{"formula": "InCrS3", "sg": "Cmc21", "xc": "DFT-LDA", "net magnetic moment [μB per atom]": 0.6}
{"formula": "RuCuAl3", "sg": "I4mm", "case": "(110) surface, 6.6 Å film", "xc": "GGA-PBEsol", "surface energy [J/m²]": 1.4}
{"formula": "YSc3In2N6", "sg": "P3m1", "case": "neutral fluorine interstitial, 48-atom host supercell, chemical potentials taken from the elemental phases", "xc": "r²SCAN", "formation energy [eV]": 0.0}
{"formula": "CrAs2", "sg": "Cmc21", "xc": "BLYP+U", "calculated band gap [eV]": 0.3}
{"formula": "Y5HfN6", "sg": "C2/m", "xc": "GGA-PBEsol", "formation energy [eV per atom]": -1.9}
{"formula": "TiPd2Sn", "sg": "I4/mmm", "case": "(100) surface, 8.5 Å film", "xc": "HSE", "calculated band gap [eV]": 0.0}
{"formula": "Al3PAs2", "sg": "P63mc", "xc": "MACE-MPA-0 (machine-learned potential)", "elastic constant C44 [GPa]": 30.97, "Poisson's ratio (Hill average)": 0.318, "Vickers hardness (empirical estimate) [GPa]": 5.381, "longitudinal speed of sound in a polycrystal [km/s]": 6.446, "transverse speed of sound in a polycrystal [km/s]": 3.331, "elastic Debye temperature [K]": 392.9}
{"formula": "Na2PtS2", "sg": "Immm", "xc": "mTASK", "calculated band gap [eV]": 1.7}